First-principles data

| Formula | Symmetry | System | Theory | Remark | Result | observed |
|---|---|---|---|---|---|---|
| alpha-Ga₂O₃ | - | substitutional Zn on the Ga site, sublattice concentration 1/16 | DFT-PBEsol | - | theoretical maximum gap around the Fermi energy 2.480 eV; theoretical energy separation between the highest filled and lowest empty states 0.000 eV | undoped Ga2O3 (α, corundum, R-3c): band gap 5.1 eV |
| (110) tetragonal ZnNi₄ surface | I4/m, #87 | 11.8 Å thick film | DFT-HSE06 | - | mean density of states in a window of roughly ±0.2 eV centred on EF 0.279 states/eV per atom; electron spin polarization in an energy window around EF -5.96 %; maximum spin magnetic moment on a single atom 0.985 μB | - |
| (001) orthorhombic Al₈Ir₂V surface | Immm, #71 | 11.1 Å thick film | TM | doubtful: it includes the strain energy of another functional's geometry | γ_surf 2.40 J/m^2 | - |
| Cs2BiF6 | P-3m1 | - | PET-MAD-S 1.6 (machine-learned potential) | without LO-TO splitting | ω_max(Γ) 487 1/cm | - |
| Y2PTe | R3m | - | MACE-MPA-0 (machine-learned potential) | - | elastic stiffness c44 51.82 GPa; Poisson's ratio (Voigt–Reuss–Hill average) 0.233 | - |
| trigonal Ge₅Si₁₁ | P3m1, #156 | substitutional C on the Ge site (site 3 of 5), sublattice concentration 1/20 | DFT-r2SCAN | - | a 3.856 Å; c 25.47 Å; average distance from the impurity site to the 4 nearest atoms 2.089 Å; lattice volume change on a per-atom basis -1.810 % | - |
| monoclinic Al₆NiCu₃Co₂ | Pm, #6 | - | SG4 | - | mean density of states in a window of roughly ±0.4 eV centred on EF 0.386 states/eV per atom | - |
| (112̄0) rhombohedral MoTa₇ surface | R3̄m, #166 | 6.9 Å thick film | DFT-r2SCAN | - | average nearest-neighbour interatomic distance 2.756 Å; extent of the slab's atomic coordinates along the surface normal 4.585 Å; shortest interatomic distance 2.726 Å | - |
| tetragonal Co₁₂MoNb₂Ta | I4mm, #107 | - | DFT-r2SCAN | - | a 5.074 Å; c 14.36 Å | - |
| orthorhombic AuRh₂La₂ | Cmmm, #65 | - | AM05 | - | mean density of states in a window of roughly ±0.4 eV centred on EF 0.628 states/eV per atom | - |
| orthorhombic SnAg₂STe₂ | Cmc2₁, #36 | - | DFT-r2SCAN | - | theoretical smallest valence-to-conduction band gap at the same k-point 0.267 eV | - |
| (010) monoclinic ZnCsAs surface | C2/m, #12 | 10.4 Å thick film | DFT-HSE06 | - | electron affinity 2.04 eV | - |
| tetragonal InCuSiTe₄ | I4̄, #82 | substitutional Zn on the Cu site, sublattice concentration 1/5 | r²SCAN+D4 | - | theoretical maximum gap around the Fermi energy 1.192 eV; theoretical energy separation between the highest filled and lowest empty states 0.000 eV | - |
| rhombohedral Y₂TeS | R3m, #160 | - | DFT-PBEsol | - | formation energy -1.82 eV/atom | - |
| orthorhombic Zn₅Ni₂La | Immm, #71 | - | DFT-PBEsol | - | mean density of states in a window of roughly ±0.2 eV centred on EF 0.533 states/eV per atom; polycrystalline shear modulus in the Voigt-Reuss-Hill approximation 28.40 GPa; E_Hill 77.11 GPa; Poisson's ratio (Voigt–Reuss–Hill average) 0.358; longitudinal sound speed in the polycrystalline material 4.093 km s⁻¹; polycrystalline shear wave velocity 1.926 km s⁻¹ | - |
| 6H-ZnS | P63mc | Hg substituting for Zn (site 1 of 3), 1 in 24 | DFT-r2SCAN | - | theoretical maximum gap around the Fermi energy 2.429 eV; theoretical energy separation between the highest filled and lowest empty states 2.429 eV | undoped ZnS (6H, P63mc): band gap 3.84 eV |
| tetragonal CrTa₂ | I4/mmm, #139 | substitutional Sb on the Cr site, sublattice concentration 1/9 | OFR2 | doubtful: it includes the strain energy of another functional's geometry | ΔE_sub 0.74 eV | - |
| (100) tetragonal AlGaAu₂Ca surface | I4̄m2, #119 | 6.2 Å thick film | AM05 | - | mean density of states in a window of roughly ±0.2 eV centred on EF 0.468 states/eV per atom | - |
| InPd4BiSb2 | Imm2 | - | vdW-DF-cx | doubtful: it includes the strain energy of another functional's geometry | ΔH_mix relative to InPd₄Sb₃ (Imm2) and InPd₄Bi₃ (Imm2) 4.208 meV/atom | - |
| (110) monoclinic ZnBaP surface | C2/m, #12 | 11.7 Å thick film | DFT-r2SCAN | - | electron affinity 2.29 eV | - |
| monoclinic Ge₄SSe₃ | P2₁/m, #11 | - | rVV10 | - | formation energy -0.30 eV/atom | - |
| Nb5Se4 | I4/m | Ti substituting for Nb (7-fold site), 1 in 15 | DFT-HSE06 | - | ΔE_sub -0.85 eV | - |
| (010) monoclinic Zn₃CdMgTe₅ surface | Cm, #8 | 8.8 Å thick film | DFT-r2SCAN | - | γ_surf 0.30 J/m^2 | - |
| BaCoO3 | R-3m | neutral Co vacancy (site 2 of 2), 30-atom cell | DFT-PBEsol | - | mean density of states in a window of roughly ±0.4 eV centred on EF 0.507 states/eV per atom; electron spin polarization in an energy window around EF -74.09 %; net spin magnetization integrated over the cell 9 μB; maximum spin magnetic moment on a single atom 1.348 μB | - |